Calculations on Li2CoN (P-3m1) with r²SCAN yield an energy gain of the FM state over the most stable alternative spin configuration of -234 meV per magnetic atom.

With r²SCAN, we obtain for the (112) face of AlCaHfO6Y (#2) a surface energy per unit area of 1.51 J m-2.